- C14H16Cu2N8S4 [P-1, no. 2], under 1 GPa: PBEsol+SOC maximum spin magnetic moment on a single atom 0.418 Bohr magnetons, largest magnitude of the atomic orbital moment μL 0.021 Bohr magnetons